crystal, space group, system, method, remark, result
monoclinic Mg3LaRh8, Cm, -, SG4, -, DOS within ~0.4 eV of EF 0.978 states/eV per atom
Ca3Ag2Al7, R-3m, "neutral Ca vacancy (20-fold site), 48-atom cell", HSE06, -, DOS within ~0.4 eV of EF 0.335 states/eV per atom
rhombohedral CsTcF6, R-3m, -, r²SCAN, "doubtful: the average over energy may be far from the value at the Fermi level itself, and can even change the other way", DOS within ~0.4 eV of EF 1.044 states/eV per atom
hexagonal Ni3Sn, P63/mmc, "gold substitutional on tin (AuSn), 1 out of 6", WC, -, DOS within ~0.4 eV of EF 1.199 states/eV per atom
Y5NiSe4, I4/m, -, rVV10, -, DOS within ~0.4 eV of EF 0.642 states/eV per atom
CaIrO3, Cmcm, -, r2SCAN+SOC, -, DOS within ~0.4 eV of EF 0.348 states/eV per atom; maximum site-projected spin moment 0.503 μB; highest atom-resolved orbital moment mL in absolute value 0.032 μB
rhombohedral YSc2N, R-3m, -, r²SCAN, -, DOS within ~0.4 eV of EF 0.975 states/eV per atom
TiTaNbRh, F-43m, -, SCAN+rVV10, -, DOS within ~0.4 eV of EF 0.873 states/eV per atom
Ba2Pt3CuGe4, P-4m2, -, LDA, -, DOS within ~0.4 eV of EF 0.514 states/eV per atom
tetragonal LaZrSi, P4/nmm, "hafnium substitutional on zirconium (HfZr), 1 out of 8", optPBE-vdW, -, DOS within ~0.4 eV of EF 1.196 states/eV per atom
W2Al5, P4/mbm, -, optB86b-vdW, -, DOS within ~0.4 eV of EF 0.442 states/eV per atom
trigonal ZrTi5C6, P-3m1, "nitrogen substitutional on carbon (NC) (site 1 of 3), 1 out of 24", PBEsol, -, DOS within ~0.4 eV of EF 0.168 states/eV per atom
PtCu3, Pm-3m, "Bi substituting for Cu, 1 in 24", r2SCAN+SOC, -, DOS within ~0.4 eV of EF 0.322 states/eV per atom
CaScGa, P4/nmm, "neutral Ca vacancy, 24-atom cell", vdW-DF-cx, -, DOS within ~0.4 eV of EF 0.878 states/eV per atom
monoclinic Hf3Cu6Ga5, C2/m, "neutral gallium vacancy (VGa) (5-fold site), 28-atom host supercell", HSE12, -, DOS within ~0.4 eV of EF 0.311 states/eV per atom
Rh6In3B2Sn2, P-62m, "neutral Sn vacancy, 26-atom cell", r²SCAN, -, DOS within ~0.4 eV of EF 0.441 states/eV per atom